DFT results

compound	symmetry	case	method	result
orthorhombic RuN$_2$	No. 58	-	MS-PBEl	electronic density of states near the Fermi level (within about 0.4 eV) 0.383 states/eV per atom
cubic TiTaWMo	No. 216	Cr substitutional on Mo, 1-in-8 replacement	r2SCAN+rVV10	electronic density of states near the Fermi level (within about 0.4 eV) 1.075 states/eV per atom; spin polarization around the Fermi energy -2.24 %; cell spin magnetic moment 2.504 μ_B; max. atomic spin moment m$_s$ 2.811 μ_B